crystal  symmetry  method  average volume per atom [Å³/atom]
HfScB4  Pmmm  PET-OMAD-S (machine-learned potential)  10